First-principles data

compound & symmetry & system & method & remark & surface energy [J/m²] \\
\hline
Ti2Nb3Mo4 & I4/mmm, No. 139 & (107) surface & r2SCAN & - & 2.5 \\
Fe7Co4Ga & C2/m, No. 12 & (11-1) surface & r2SCAN & - & 2.5 \\
ThPd2Si2 & I4/mmm & (102) surface & r2SCAN & - & 1.6 \\
2H-BaNiO3 & P63/mmc, No. 194 & (10-10) surface, no spin & r2SCAN+U & - & 0.7 \\
Zr3NiB3 & Cmcm, No. 63 & (130) surface, no spin & r2SCAN & - & 2.2 \\
ZrPd2Zn & Pmmn, No. 59 & (001) surface & r2SCAN & - & 1.5 \\
Cd2SnSiN4 & Pmn21, No. 31 & (120) surface & r2SCAN & - & 1.4 \\
Zr3V3C & Fd-3m & (110) surface & r2SCAN & - & 2.0 \\
TiNiZn2 & Fm-3m, No. 225 & (110) surface, no spin & r2SCAN & - & 1.8 \\
Bi12MnIn3O28 & P1, No. 1 & (103) surface & r2SCAN & may be polar & 0.6 \\
Ti4TaGe3 & P-31m & (0001) surface & r2SCAN & - & 1.9 \\
Zn16Si16Sb31P & C2, No. 5 & (40-1) surface & r2SCAN & may be polar & 0.7 \\